Computed values

melt-quenched amorphous Se₇₅Ge₁₇As₈ was studied in r2SCAN+rVV10 (remark: a learned potential made the glass), where its density equals 4.167 g/cm³, its Young's modulus equals 12.8 GPa, its mean coordination equals 2.42, its mean bond length equals 2.383 Å and its formation energy equals -0.0939 eV/atom. Within r2SCAN+rVV10, melt-quenched amorphous HfO₂-SiO₂-Ta₂O₅ (23.4 mol% SiO₂ and 6.4 mol% Ta₂O₅, balance HfO₂) (remark: a learned potential made the glass) is found to have a density of 7.567 g/cm³, a Young's modulus of 115 GPa, a mean coordination of the cations of 5.71, a mean bond length of 2.013 Å and a formation energy of -3.44 eV/atom. Within r2SCAN+rVV10, amorphous Hf45Si34Al11Y10 oxide (remark: a learned potential made the glass) is found to have a density of 6.009 g/cm³, a Young's modulus of 110 GPa, a mean coordination of the cations of 5.28, a mean bond length of 1.977 Å and a formation energy of -3.41 eV/atom. Within r2SCAN+rVV10, melt-quenched amorphous In₀.₅Sn₀.₂₆Ga₀.₂₄O₁.₆₃ (remark: a learned potential made the glass) is found to have a density of 6.500 g/cm³, a Young's modulus of 118 GPa, a mean coordination of the cations of 5.46, a mean bond length of 2.082 Å and a formation energy of -1.82 eV/atom. melt-quenched amorphous Te₅₉S₂₃Sb₁₂Si₆ was studied in a learned potential, where its density equals 4.966 g/cm³, its number density equals 30.21 atoms/nm³ and its mean coordination equals 2.573. melt-quenched amorphous Al₀.₄₄Si₀.₃₄La₀.₁₅Hf₀.₀₇O₀.₇₅N₀.₆₄ was studied in r2SCAN+rVV10 (remark: a learned potential made the glass), where its density equals 4.293 g/cm³, its Young's modulus equals 150 GPa, its mean coordination of the cations equals 4.70, its mean bond length equals 1.992 Å and its formation energy equals -2.35 eV/atom. melt-quenched amorphous SiO₂-Al₂O₃-K₂O (15.7 mol% Al₂O₃ and 10.1 mol% K₂O, balance SiO₂) was studied in r2SCAN+rVV10 (remark: a learned potential made the glass), where its density equals 2.353 g/cm³, its Young's modulus equals 58.8 GPa, its mean coordination of the cations equals 4.62, its mean bond length equals 2.014 Å and its formation energy equals -2.99 eV/atom. Within r2SCAN+rVV10, melt-quenched amorphous Al₂O₃-B₂O₃ (37 mol% B₂O₃, balance Al₂O₃) (remark: a learned potential made the glass) is found to have a density of 2.715 g/cm³, a Young's modulus of 111 GPa, a mean coordination of the cations of 4.03, a mean bond length of 1.687 Å and a formation energy of -2.95 eV/atom.